{"formula": "gas-phase dissociative electron attachment e⁻ + PH2Me → PHMe + H⁻", "xc": "B2GP-PLYP-D3(BJ)//ωB97X-D3(BJ)", "remark": "not checked against measurements", "thermodynamic threshold (T = 0 K) [eV]": 2.82}
{"formula": "clean Ru(0001) surface after addition of 5.3 Cl/nm²", "case": "recoil ejection of Cl from the surface, kick along the outward normal to the Cl atom, which has 3 Cl-Ru bonds to the surface and is outermost, 0.76 nm² cell at 0 K", "xc": "r2SCAN", "mean length of its Cl-Ru bonds to the surface (before the kick) [Å]": 2.49, "net Bader charge of the kicked chlorine atom prior to recoil [e]": -0.46, "pre-recoil average Bader net charge of the ruthenium atoms bonded to it [e]": 0.11}
{"formula": "pristine am-InGaZnO4 surface", "case": "surface O atom (bonded to Ga, Zn and In; 2.6 Å below the adsorbate-free surface's top heavy atom) beside intact adsorbed RuCp2, coverage 0.86 per nm²", "xc": "r²SCAN ΔSCF on r²SCAN+rVV10 geometries", "remark": "its lab check passed, but had no case like this; one small patch, and a learned potential made the glass; a bond of the surface opens", "O 1s core-level binding energy (CLBE, from the surface's pre-adsorption vacuum level, aligned to one measured peak) [eV]": 535.97, "O 1s CLS relative to the substrate component [eV]": -0.06, "initial-state contribution to the O 1s core-level shift relative to the substrate peak [eV]": 0.01, "O 1s core-level shift from the substrate line (final-state part only) [eV]": -0.07}
{"formula": "monoclinic HfO2", "sg": "P21/c", "case": "In on Hf's site next to N on O's site, charge +1, at a 3-fold site of O, C1 symmetry, local vibrational mode: the only one, mainly a stretch of O-N", "xc": "r2SCAN", "remark": "its lab check passed, but had no case like this", "ω_harm [cm^-1]": 963, "localised-mode wavenumber in the harmonic approximation for ¹⁵N rather than ¹⁴N on the defect's N site [cm^-1]": 945, "¹⁸O-labelled mode wavenumber in the harmonic approximation (label replacing one ¹⁶O at 1.41 Å from the N of the defect) [cm^-1]": 939}
{"formula": "amorphous indium-gallium oxide (1:1 In:Ga)", "case": "O atom (bonded to 3 In and 1 Ga at 1.87 to 2.26 Å), defect-free, quenched sample 3", "xc": "HSE06 on r²SCAN geometries", "remark": "such values missed their lab check; a learned potential made the glass", "C_Q (e²qQ/h) of ¹⁷O [MHz]": -2.34}
{"formula": "amorphous SiO2 with 4.1 OH/nm²", "case": "reaction [CHO2]* + Ru(EtCp)2 → EtCp* + [CHO2]Ru(EtCp) (Ru(EtCp)2 = bis(ethylcyclopentadienyl)ruthenium) at a full inhibitor layer of HCOOH (bound by HCOOH + OH* → CHO2* + H2O; 4.1 per nm²), 1.45 nm² cell, gas at 10 Pa", "xc": "transition-state theory on ωB97M-V//r²SCAN+rVV10", "remark": "not checked against measurements; one patch of a glass that a learned potential made; the slab has a lower form; with estimated vibrations", "k_B T² d ln k_des/dT for the gaseous product at 250 °C [eV]": 0.91, "base-10 logarithm of the product desorption rate constant in s⁻¹ at 250 °C": 10.2}
{"formula": "p(2×2) asymmetric-dimer reconstruction of clean Si(100)", "case": "C atom (bonded to 2 O and C, and to Si of the surface) of intact adsorbed acetic acid, coverage 0.85 per nm²", "xc": "HSE06 ΔSCF on r²SCAN+rVV10 geometries", "C 1s core-level binding energy (CLBE, from the surface's pre-adsorption vacuum level, aligned to one measured peak) [eV]": 291.72}
{"formula": "Σ5 (430)/(100)[001] asymmetric tilt grain boundary in bcc W", "xc": "LAK + Landauer transport", "remark": "the same calculation in r2SCAN missed its lab check", "AR [fΩ m²]": 1.70, "mean electron reflectivity seen from the (430) grain [%]": 53.9, "mean electron reflectivity seen from the (100) grain [%]": 57.9, "G/A (Landauer) [×10¹⁵ S/m²]": 0.3290}
{"formula": "bare Ir(111)", "case": "surface Ir atom (bonded to H and 9 Ir, and to Se of the adsorbate; 0.1 Å above the adsorbate-free surface's top heavy atom) beside reacted H2Se (split into Se (on Ir) and 2 × H (on Ir)), coverage 0.98 per nm²", "xc": "r²SCAN+rVV10", "remark": "other products may be lower", "bond length d(Ir-H) [Å]": 1.88, "min. Ir-Ir bond distance [Å]": 2.69, "d_max(Ir–Ir) [Å]": 2.82, "substrate–adsorbate bond distance d(Ir–Se) [Å]": 2.45}
{"formula": "an O vacancy with added 2 H near the interface of amorphous Al2O3 on amorphous InGa3Zn2O8", "case": "0.7 Å into the amorphous Al2O3 from interface 1", "xc": "r2SCAN", "remark": "one site in one model; one charge is only metastable; includes a wider rearrangement of the stack; the same calculation in HSE06 missed its lab check", "(+2/+1) charge transition level above the VBM of amorphous InGa3Zn2O8 [eV]": 4.05}
{"formula": "amorphous In2O3", "case": "O atom (neighbours In at 2.04 Å (which has 5 O), In at 2.24 Å (5 O), In at 2.26 Å (6 O), In at 2.29 Å (7 O); 2.7 Å from the defect) at an O vacancy (charge 0; the missing O was bonded to 4 In; nearest metals In at 1.6 Å, In at 1.8 Å, In at 2.4 Å, In at 2.5 Å and In at 3.7 Å)", "xc": "LAK with a full core hole on r²SCAN geometries", "remark": "such values missed their lab check; a learned potential made the glass", "O K-edge absorption onset shift relative to the same atom without the defect [eV]": -0.23, "O K-edge XAS spectral centroid relative to that of the same atom in the absence of the defect [eV]": 0.18}
{"formula": "orthorhombic HfSi2", "sg": "Cmcm", "case": "0.2 at.% excess Si", "xc": "RPBE + transition-state theory with r²SCAN vibrations", "remark": "the same calculation in r2SCAN missed its lab check on diffusion in compounds; a lower path may exist", "diffusion activation energy Q of Hf along [100] for net transport, not tracer diffusion, at 300 °C [eV]": 3.34, "log10 of the mass-transport (non-tracer) diffusion coefficient of Hf along the a axis in cm²/s at 100 °C": -46.8, "log10 of the mass-transport (non-tracer) diffusion coefficient of Hf along the a axis in cm²/s at 300 °C": -31.1, "log10 of the mass-transport (non-tracer) diffusion coefficient of Hf along the a axis in cm²/s at 400 °C": -26.7}
{"formula": "one Fe atom on free-standing monolayer 1H-MoTe2 with O in place of one Te of the upper face", "case": "at the transition state for passing through", "xc": "r²SCAN+rVV10", "E_def(sheet) [eV]": 3.31}
{"formula": "gaseous WO(OH)2", "case": "name: dihydroxooxotungsten", "xc": "ωB97M-V//ωB97X-D3(BJ)", "remark": "not checked against measurements", "vertical ionization energy [eV]": 8.13, "adiabatic IE [eV]": 7.95, "vertical electron affinity [eV]": 0.16, "EA (adiabatic) [eV]": 0.84}
{"formula": "cubic LiAg2Al", "sg": "Fm-3m", "xc": "PBEsol + Boltzmann transport with electron-phonon scattering", "remark": "the same calculation in r2SCAN missed its lab check on Hall coefficients for a constant mean free path", "ordinary low-field Hall coefficient R_H at 295 K (negative for electrons) [×10⁻¹⁰ m³/C]": 0.576, "phonon-limited μ_H(295 K) [cm²/Vs]": 13}
{"formula": "Rh/Rh(111), single adatom at a B-type step with alternating Rh and Ag edge atoms", "xc": "transition-state theory on RPBE with PBEsol's prefactor", "remark": "the same calculation in r2SCAN+rVV10 missed its lab check on barriers; the adatom is metastable, as it's lower once it enters or rearranges the surface; the added element's arrangement is assumed; the prefactor is assumed, and may be tenfold off", "exchange rate per path for step descent at 25 °C [s⁻¹]": 1.2e+06, "exchange rate per path for step descent at 100 °C [s⁻¹]": 2.1e+07, "exchange rate per path for step descent at 250 °C [s⁻¹]": 5.7e+08, "exchange rate per path for step descent at 400 °C [s⁻¹]": 3.6e+09}
{"formula": "monoclinic HfZrO4", "sg": "Pc", "case": "defect pair of an aluminum-for-hafnium substitution and a nitrogen-for-oxygen substitution (AlHf–NO), an ordered alloy, in its lowest form at each charge", "xc": "HSE06", "remark": "the supercell may bias an open shell's anisotropy; not checked against measurements", "algebraically smallest eigenvalue of P_ij, the elastic dipole tensor, in the +3 charge state with E_F at the valence-band edge (positive if the crystal expands) [eV]": -0.6, "intermediate principal value of the elastic dipole tensor (positive = expansive) for charge state +3, Fermi level at the VBM [eV]": 3.1, "maximum principal elastic dipole, charge +3, E_F − E_VBM = 0 (positive for expansion) [eV]": 8.0}
{"formula": "m-ZrO2", "case": "iron interstitial defect (Fe_{i})", "xc": "r2SCAN", "remark": "a lower state may be missing", "unpaired electron count at charge +4": 4, "unpaired electron count at charge +3": 3, "unpaired electron count at charge 0": 2, "unpaired electron count at charge -1": 1, "unpaired electron count at charge -2": 0.0, "m_loc(Fe), q = +4, PAW-sphere projection [Bohr magnetons]": 3.12}
{"formula": "Si3N4 (amorphous)", "case": "reaction Si-N + NH3 → Si-NH2 + H-N of one molecule with one Si-N bond, lowest found in a search over such bonds", "xc": "rev-vdW-DF2 on r²SCAN+rVV10 geometries", "remark": "barely checked against measurements; a learned potential made the glass; probably about 0.2 eV too low, to judge by coupled cluster on molecules; the attacked bond doesn't fully break", "E_TS (vs. free gas + empty glass) [eV]": 0.63}
{"formula": "gaseous Ta(NEt)I3", "case": "name: (ethylimido)triiodotantalum", "xc": "PBE0-D3(BJ)//ωB97X-D3(BJ)", "remark": "not checked against measurements", "vertical ionization energy [eV]": 8.73, "adiabatic IE [eV]": 8.61, "EA (adiabatic) [eV]": 1.64}
{"formula": "Cl_O in amorphous In-Ga-Zn-O (In:Ga:Zn = 3:1:1)", "case": "Fermi level at the conduction band minimum, against ½Cl2 and ½O2", "xc": "HSE06 (relaxed in HSE06)", "remark": "a learned potential made the glass; not checked against measurements; the sites that gave a value needn't be typical; some sites trap no further electrons; some of its traps are shallow in r2SCAN, and may ionise in a larger cell", "SD of E_form over sites (charge state -1) [eV]": 0.82}
{"formula": "interstitial O in amorphous In-Ga oxide (In:Ga = 1:5)", "case": "at a site where it rests at charge 0 as a peroxide ion, with O bonded to Ga at 1.97 Å, Ga at 2.01 Å, and O bonded to Ga at 1.92 Å, Ga at 2.02 Å", "xc": "r2SCAN", "remark": "a learned potential made the glass; not checked against measurements, and a related check on crystals missed; a single hole may be bound too weakly; one site in one model", "effective correlation energy U_eff [eV]": -0.84}
{"formula": "CH3CHCH2* → CH3CHCH* + H* on Co/Si-terminated CoSi(100)", "xc": "harmonic transition-state theory on r²SCAN+rVV10//rev-vdW-DF2", "remark": "the same calculation in rev-vdW-DF2 missed its lab check on barriers; the slab's lower magnetic state isn't used", "200 °C forward rate constant, log10(k/s⁻¹)": 3.6, "300 °C forward rate constant, log10(k/s⁻¹)": 5.2, "400 °C forward rate constant, log10(k/s⁻¹)": 6.3, "log10(k_rev/s⁻¹) at 300 °C, per site at unit coverages": 5.2, "log10 of the reactive uptake coefficient per gas-surface collision at T = 300 °C": -0.2}
{"formula": "dissociation of adsorbed SiH2Cl2 into SiHCl2* and H* on Si-terminated Mo5Si3(110)", "xc": "harmonic transition-state theory on RPBE//rev-vdW-DF2", "remark": "the barrier may be too low, as DFT didn't follow the whole path; it probably has a faster way to split", "200 °C forward rate constant, log10(k/s⁻¹)": 12.5, "300 °C forward rate constant, log10(k/s⁻¹)": 12.4, "400 °C forward rate constant, log10(k/s⁻¹)": 12.4, "log10(k_rev/s⁻¹) at 300 °C, per site at unit coverages": 6.0, "log10 of the reactive uptake coefficient per gas-surface collision at T = 300 °C": -0.5}
{"formula": "FE HfO2(001) (Pca2_1) between Si-terminated WSi2(001) plates with no voltage across them", "case": "8 cation planes thick, tetragonal WSi2 strained to fit the film, abrupt single-domain model, polarization counted from cubic fluorite", "xc": "r²SCAN+rVV10", "remark": "not checked against measurements", "zero-field OOP polarization of the mid-film geometry (ref. cubic fluorite) [μC/cm2]": 62.3, "D at the film center [μC/cm2]": 64.0, "strain normal to the interface at the film's mid-thickness, taking bulk with the same in-plane lattice as zero [%]": -0.4, "average out-of-plane polar displacement of cations relative to anions in the bulk [Å]": 0.29}
{"formula": "the reaction N2O* → NO* + N* on Mo(110)", "xc": "optB88-vdW//rev-vdW-DF2", "remark": "the same calculation in rev-vdW-DF2 missed its lab check; it probably has a faster way to split; only an estimate, as no saddle converged; a reactant or product has no intact minimum", "E_TS relative to the gas-phase reactant [eV]": -2.45}
{"formula": "amorphous Ga-Zn oxide (Ga:Zn = 1:1)", "case": "O atom (bonded to 3 Ga; 2.38 Å from the defect) (the lower in shift of 2 such) at interstitial H (charge -1; as a hydroxyl; nearest metals Ga at 2.4 Å, Zn at 2.4 Å, Ga at 2.7 Å, Ga at 2.8 Å and Ga at 2.8 Å)", "xc": "r2SCAN", "remark": "not checked against measurements; a learned potential made the glass; metals trap two of the electrons, and in HSE06 such forms are almost never as stable as charge +1; includes a lasting rearrangement of the glass; without the cell's charged background, about 0.2 eV higher per unit of positive charge; with the core hole its sign may differ", "initial-state chemical shift of the O 1s binding energy from its mean in the defect-free film [eV]": 0.27, "initial-state oxygen 1s core-electron binding energy minus that of the same atom without the defect [eV]": -0.07}
{"formula": "amorphous SiO2 with one OH group to six Si (modelled as Si36O75H6)", "case": "reaction Si-O + HF → Si-F + H-O of one molecule with one Si-O bond, at one 1.62 Å bond picked for a low product, with the attacked Si bonded to 4 O, and the leaving O to 2 Si at an angle of 138° to the bond, at the transition state", "xc": "r²SCAN+rVV10", "remark": "the glass is a bond-switching model", "Bader effective charge of the Si being attacked [e]": 3.26, "AIM charge on the departing oxygen atom [e]": -1.57, "Bader charge on the F atom of the molecule [e]": -0.79, "QTAIM charge of the transferred H atom [e]": 0.69}
{"formula": "Al(C2H5)(hfac) adsorbed on Al-terminated θ-CuAl2(001)", "case": "hfac: hexafluoroacetylacetonate", "xc": "rev-vdW-DF2", "remark": "this method missed its lab check", "formation energy relative to Al(s), CH4(g), H2O(g), HF(g) and H2(g) [eV]": 6.98}
{"formula": "HNMe2 adsorbed on Ge(100)-(2×1), with one OH and one H on each dimer, and every OH on the same side of the row", "case": "coverage 0.78 per nm², intact", "xc": "rev-vdW-DF2//r²SCAN+rVV10", "remark": "not checked against measurements", "adsorption energy (negative if bound) [eV]": -0.81}
{"formula": "single Rh atom on freestanding 1H-WS2 monolayer with an S divacancy formed by removing the top and bottom S atoms of one column", "case": "at the transition state for passing through", "xc": "r²SCAN+rVV10", "normal distance to the central plane of the 2D layer [Å]": 0.00, "Bader charge of Rh [e]": -0.72, "Hirshfeld magnetic moment of Rh [Bohr magnetons]": 0.01, "total spin moment of the cell [Bohr magnetons]": 1, "distance of closest approach between Rh and W atoms [Å]": 2.27, "E_def(sheet) [eV]": 5.12}
{"formula": "KHg2", "sg": "Imma", "case": "r2SCAN structure, axes a < b < c", "xc": "PBEsol", "average Fermi velocity [×10⁵ m/s]": 6.73}